Computed values

formula & symmetry & case & functional & mean density of states in a window of roughly ±0.4 eV centred on E$_F$ [states/eV per atom] \\
\hline
Mo2RhCo & P4/mmm & Nb substituting for Mo, 1 in 16 & DFT (PBEsol) & 0.745 \\